When HfV2O6 (C222, No. 21) is calculated with DFT (r2SCAN), the calculated band gap is 0.0 eV.

When α-PbO (P4/nmm) is calculated with optB88-vdW, the electron effective mass is 0.33 m_e.